First-principles data

formula, system, functional, remark, result
Cu(111) (clean surface), "ordered monolayer of the carboxylic acid C3H6O2 (R-COOH → RCOO* + ½ H2, R = ethyl), 4.55 × 10¹⁴ molecules/cm², 1 per cell", rev-vdW-DF2, not checked against measurements, "ΔE_rxn per molecule (vs uncoated surface + gas, negative if favourable) -0.75 eV; energy change per unit area on reaction of the gas with the uncoated surface (negative if energy is released) -3.4 eV/nm²; substrate workfunction (WF) before SAM deposition 5.06 eV"
bare (0001)-oriented α-Al2O3 substrate, "ordered monolayer of the thiol C11H24OS (R-SH → RS* + H*, R = 11-hydroxyundecyl, H* on a surface anion), 3.41 × 10¹⁴ molecules/cm², 2 per cell", BEEF-vdW on rev-vdW-DF2 geometries, not checked against measurements, "ΔE_rxn per molecule (vs uncoated surface + gas, negative if favourable) -2.00 eV"
clean monoclinic HfO2(-111), "ordered monolayer of the thiol C12H23F3S (R-SH → RS* + H*, R = 12,12,12-trifluorododecyl, H* on a surface anion), 2.29 × 10¹⁴ molecules/cm², 1 per cell", optB88-vdW on rev-vdW-DF2 geometries, not checked against measurements, "ΔE_rxn per molecule (vs uncoated surface + gas, negative if favourable) -2.97 eV"
bare Co(0001), "ordered monolayer of the sulfonic acid C8H18O3S (R-SO3H → RSO3* + ½ H2, R = octyl), 3.81 molecules per nm², 1 per cell", BEEF-vdW on rev-vdW-DF2 geometries, not checked against measurements, "ΔE_rxn per molecule (vs uncoated surface + gas, negative if favourable) -1.27 eV; substrate workfunction (WF) before SAM deposition 5.14 eV"